DFT results

2H-tungsten diselenide (space group P6<sub>3</sub>/mmc, hexagonal), Cl–Mo complex (Cl<sub>Se</sub>–Mo<sub>W</sub>), 2H polytype, at the measured lattice, charge +1, atom: Mo with 1 Cl at 2.47 Å and 5 Se at 2.52 to 2.53 Å, part of the defect
functional: PBEsol ΔSCF on r2SCAN geometries
remark: such values missed their lab check, which had only other elements
Mo 3d core-level shift with respect to Mo_W in the 0 charge state: 0.59 eV